| Compound | Space group | Method | Remark | Largest atomic moment [μB] | Magnetisation [T] | Size of the spin polarisation at Fermi level [%] | Lead of parallel spins over the best other order [meV per magnetic atom] |
|---|---|---|---|---|---|---|---|
| Zr<sub>3</sub>NbMoMnGe<sub>3</sub> | Immm, no. 71 | r2SCAN meta-GGA | - | 3.64 | 0.01 | 13 | -81 |
| Cu<sub>23</sub>O<sub>12</sub> | P222, no. 16 | r²SCAN+U+rVV10 | the magnetic order is undecided | 0.16 | 0.03 | 71 | 0.0 |